Crystal	Case	Theory	Remark	log10 of the pseudo-first-order Eyring rate constant per bond in s⁻¹ at 80 °C and 1 mol/L etchant
the aqueous cleavage of the Si-C bond of Si(OH)3-C≡CH (a cluster model of a low-k film, as made or after a plasma) by OH⁻	3 further explicit waters, etchant at 1 mol/L, associative path	r2SCAN-D4/SMD//B3LYP-D4	this method missed its lab check; the change with temperature is unreliable	3.6
breaking of the Si-N bond in a cluster model of SiCN, Si(NH2)3-NHCH3, on reaction with HF in the aqueous phase	extra explicit waters: 3, etchant: 1 M, mechanism: associative	LC-ωPBE-D3(BJ)/SMD//B3LYP-D4	this method missed its lab check; the change with temperature is unreliable; ωB97M-V's Si-N barriers are far below those from measured etch rates	8.3